Computed values

DFT-PBEsol run on Ti3NiSi4 [Pm] finished: mean distance from the Ni site to its 7 nearest neighbours = 2.447 Å